First-principles data

| Crystal | Symmetry | Case | Method | Remark | Result |
|---|---|---|---|---|---|
| vacancy-ordered double perovskite Rb2TeCl6 | Fm-3m | neutral interstitial Cl, 36-atom simulation cell | PBEsol0 | - | theoretical HOMO-LUMO gap 2.637 eV; total magnetic moment per cell 1 μB; highest spin moment of any atom 0.395 μB |
| InP | I-4m2 | Pb substitutional on In, -0.5% biaxial strain in the (001) plane, 1/16 doping | PBE+D3(BJ) | - | theoretical HOMO-LUMO gap 0.000 eV |
| In3As2Sb | Cm | - | r²SCAN | - | theoretical HOMO-LUMO gap 0.000 eV |
| SnGe6Si | P3m1 | - | GGA-PBE | - | theoretical HOMO-LUMO gap 0.000 eV |
| vacancy-ordered double perovskite PtCs2Br6 | - | neutral vacant Br site, 36-atom simulation cell | GGA-PBEsol | - | theoretical HOMO-LUMO gap 0.333 eV |
| Sn2Ge7Si3 | P3m1 | - | HSE | doubtful: the step to a band edge, which was taken from another method's bands, may not hold here | theoretical HOMO-LUMO gap 0.000 eV |
| perovskite KMgF3 | Pm-3m | neutral Li interstitial, 40-atom cell | B3LYP | - | theoretical HOMO-LUMO gap 0.000 eV |
| GaAl2B3N3P3 | P-62m | Si substitutional on Al, sublattice concentration 1/6 | vdW-DF-cx | - | theoretical HOMO-LUMO gap 0.000 eV |